Calculated properties

1. ordered Ta0.5Nb0.5C (No. 187): SevenNet-l3i5 (machine-learned potential) energy of formation -0.17 eV/atom
2. TaW2Mo2N5 (No. 187): r²SCAN energy of formation -0.47 eV/atom
3. ordered W0.5Mo0.5O3 (No. 26): optB86b-vdW (remark: doubtful: it includes the strain energy of another functional's geometry) energy of formation -2.16 eV/atom
4. Ta3MoW2N6 (No. 143): GGA-PBEsol energy of formation -0.86 eV/atom
5. TiSSe (P3m1): revPBE (remark: doubtful: it includes the strain energy of another functional's geometry) energy of formation -1.10 eV/atom
6. Cd6SeTe5 (Cm): PBEsol+D3(BJ) (remark: doubtful: it includes the strain energy of another functional's geometry) energy of formation -0.29 eV/atom
7. InGaSTe (No. 5): GGA-PBEsol energy of formation -0.34 eV/atom
8. 4H-SnS2: PET-MAD-S 1.6+D3(BJ) (machine-learned potential) energy of formation -0.60 eV/atom; vs experiment: SnS2 (P-3m1): formation enthalpy -167 kJ/mol (298 K)
9. MoGeC2 (No. 156): GGA-PBEsol energy of formation 0.52 eV/atom
10. WMo2Si6 (No. 71): GGA-PBEsol energy of formation -0.55 eV/atom
11. SrIn2Al2 (No. 44): PET-OMat-S (machine-learned potential) energy of formation -0.23 eV/atom
12. LiCoAs (No. 129): r²SCAN energy of formation -0.50 eV/atom
13. Be2YNbSi2 (P-3m1): r²SCAN energy of formation -0.59 eV/atom
14. Sc4AlInN6 (No. 8): GGA-PBEsol energy of formation -1.52 eV/atom
15. Pb4HfSnSb2O13 (Cm): SevenNet-l3i5 (machine-learned potential) energy of formation -1.72 eV/atom
16. LaYTa2O8 (No. 3): GGA-PBE energy of formation -3.26 eV/atom
17. NbSnPtSe2S4, sheet: GGA-PBEsol energy of formation -0.52 eV/atom
18. InGa2AlP4 (Amm2): PET-MAD-S 1.6 (machine-learned potential) energy of formation -0.52 eV/atom
19. ZrPtSe3Te (No. 8): PBE+D3(BJ) energy of formation -0.71 eV/atom
20. In5As4Sb (R3m): LDA (remark: doubtful: it includes the strain energy of another functional's geometry) energy of formation -0.17 eV/atom
21. LuNi4P2 (No. 136): GGA-PBEsol energy of formation -0.91 eV/atom
22. Pd2AsPBr2 (P21): GGA-PBEsol (remark: doubtful: it includes the strain energy of another functional's geometry) energy of formation -0.20 eV/atom
23. KLaTi2O6 (No. 121): GGA-PBEsol (remark: doubtful: it includes the strain energy of another functional's geometry) energy of formation -3.12 eV/atom
24. HfMoZrTi2N5 (No. 8): RPBE (remark: doubtful: it includes the strain energy of another functional's geometry) energy of formation -1.24 eV/atom
25. PbZr3O8 (No. 65): GGA-PBEsol energy of formation -2.83 eV/atom
26. LiZn5 (No. 189): GGA-PBE energy of formation -0.12 eV/atom
27. Ti3Nb (No. 225): MACE-MPA-0 (machine-learned potential) energy of formation 0.06 eV/atom
28. Li4ZrTiO6 (No. 5): MACE-MPA-0 (machine-learned potential) energy of formation -2.79 eV/atom
29. ordered Sn0.5Ge0.5S (No. 8): GGA-PBE energy of formation -0.31 eV/atom
30. YAgMg (No. 189): r2SCAN+rVV10 (remark: doubtful: it includes the strain energy of another functional's geometry) energy of formation -0.11 eV/atom
31. AuCuSn2 (Pnnm): GGA-PBE energy of formation -0.11 eV/atom
32. YInN2 (No. 141): LDA (remark: doubtful: it includes the strain energy of another functional's geometry) energy of formation -1.07 eV/atom